Calculated properties

Sc3GaCN (P-3m1) / r2SCAN / unscreened Drude plasma frequency ħω_p: 3.48 eV / minimum unscreened plasma energy over polarizations: 0.54 eV / lowest plasmon energy: 13.21 eV / quasi-static Q_LSPR (−ε1/ε2) at 633 nm: 0.02 / fraction of incident sunlight absorbed by an opaque specimen: 49 % / VLT (10 nm film): 39 %
IrGa5 (I4/mcm) / r2SCAN / unscreened Drude plasma frequency ħω_p: 3.46 eV / minimum unscreened plasma energy over polarizations: 3.29 eV / lowest plasmon energy: 15.81 eV / fraction of incident sunlight absorbed by an opaque specimen: 47 % / VLT (10 nm film): 17 % / width of the hyperbolic frequency range: 0.00 eV
Y5IrAg4 (P4/mmm) / r2SCAN / unscreened Drude plasma frequency ħω_p: 4.70 eV / minimum unscreened plasma energy over polarizations: 4.36 eV / lowest plasmon energy: 11.65 eV / quasi-static Q_LSPR (−ε1/ε2) at 633 nm: 0.52 / fraction of incident sunlight absorbed by an opaque specimen: 39 % / VLT (10 nm film): 51 %
CaYCuZn (F-43m) / r2SCAN / unscreened Drude plasma frequency ħω_p: 4.78 eV / lowest plasmon energy: 11.81 eV / quasi-static Q_LSPR (−ε1/ε2) at 633 nm: 0.46 / fraction of incident sunlight absorbed by an opaque specimen: 38 % / VLT (10 nm film): 51 % / mean imaginary part of the interband dielectric function from 800 to 2500 nm: 24
Pd6ZnSb (P4/mmm) / r2SCAN / unscreened Drude plasma frequency ħω_p: 3.93 eV / minimum unscreened plasma energy over polarizations: 3.61 eV / quasi-static Q_LSPR (−ε1/ε2) at 633 nm: 0.31 / fraction of incident sunlight absorbed by an opaque specimen: 36 % / VLT (10 nm film): 19 % / width of the hyperbolic frequency range: 0.00 eV
Ca2GeN (Cmcm) / r2SCAN / unscreened Drude plasma frequency ħω_p: 4.02 eV / minimum unscreened plasma energy over polarizations: 0.54 eV / lowest plasmon energy: 2.69 eV / extent of the optically clear region above the plasmon energy: 0.00 eV / fraction of incident sunlight absorbed by an opaque specimen: 50 % / VLT (10 nm film): 46 %
ZrNi6Ge6 (P6/mmm) / r2SCAN / unscreened Drude plasma frequency ħω_p: 3.72 eV / minimum unscreened plasma energy over polarizations: 2.99 eV / lowest plasmon energy: 18.81 eV / fraction of incident sunlight absorbed by an opaque specimen: 46 % / VLT (10 nm film): 21 % / width of the hyperbolic frequency range: 0.00 eV
HfGa7 (Fm-3m) / r2SCAN / unscreened Drude plasma frequency ħω_p: 7.05 eV / lowest plasmon energy: 14.37 eV / quasi-static Q_LSPR (−ε1/ε2) at 633 nm: 1.4 / fraction of incident sunlight absorbed by an opaque specimen: 18 % / VLT (10 nm film): 13 % / mean imaginary part of the interband dielectric function from 800 to 2500 nm: 99
Pd2TiAl (P4/mmm) / r2SCAN / unscreened Drude plasma frequency ħω_p: 4.81 eV / minimum unscreened plasma energy over polarizations: 4.56 eV / lowest plasmon energy: 14.15 eV / quasi-static Q_LSPR (−ε1/ε2) at 633 nm: 0.21 / fraction of incident sunlight absorbed by an opaque specimen: 42 % / VLT (10 nm film): 36 %
LaMgAg2Al2 (P-3m1) / r2SCAN / unscreened Drude plasma frequency ħω_p: 4.66 eV / minimum unscreened plasma energy over polarizations: 3.67 eV / lowest plasmon energy: 11.71 eV / fraction of incident sunlight absorbed by an opaque specimen: 40 % / VLT (10 nm film): 28 % / width of the hyperbolic frequency range: 0.00 eV
La2Pd4GeP3 (P4mm) / r2SCAN / unscreened Drude plasma frequency ħω_p: 4.14 eV / minimum unscreened plasma energy over polarizations: 4.07 eV / lowest plasmon energy: 14.72 eV / fraction of incident sunlight absorbed by an opaque specimen: 51 % / VLT (10 nm film): 34 % / width of the hyperbolic frequency range: 0.00 eV
ScZrNiPt (F-43m) / r2SCAN / unscreened Drude plasma frequency ħω_p: 5.08 eV / lowest plasmon energy: 12.79 eV / quasi-static Q_LSPR (−ε1/ε2) at 633 nm: 0.22 / fraction of incident sunlight absorbed by an opaque specimen: 41 % / VLT (10 nm film): 42 % / mean imaginary part of the interband dielectric function from 800 to 2500 nm: 25